PET-OMat-S (machine-learned potential) predicts that NbCoCu [Imma] has a shear modulus (Hill average) of 76.25 GPa, a Young's modulus (Hill average) of 200.3 GPa, a Poisson's ratio (Hill average) of 0.314, a longitudinal speed of sound in a polycrystal of 5.596 km/s, a transverse speed of sound in a polycrystal of 2.917 km/s and an elastic Debye temperature of 410.1 K.